Within r²SCAN, Ca$_2$Pt$_7$ (#166) is found to have a platinum 5d occupation number per atom of 9.1 and a band center ε_5d − E$_F$ of occupied Pt states of -3.29 eV.
Within r²SCAN, CaRuPdSi$_2$ (#119) is found to have a ruthenium 4d occupation number per atom of 7.6, a band center ε_4d − E$_F$ of occupied Ru states of -2.64 eV, a palladium 4d occupation number per atom of 9.2, a band center ε_4d − E$_F$ of occupied Pd states of -4.46 eV, a silicon 3p occupation number per atom of 3.0 and a band center ε_3p − E$_F$ of occupied Si states of -3.70 eV.
Sr2UO2N2 (I4/mmm) was studied in r²SCAN, where its nitrogen 2p occupation number per atom equals 3.9 and its occupied N 2p band center relative to the valence band maximum equals -2.40 eV.
Within r²SCAN+rVV10, Eu3GaP3 (Cmce) is found to have a phosphorus 3p occupation number per atom of 3.8 and a band center ε_3p − E$_F$ of occupied P states of -2.80 eV.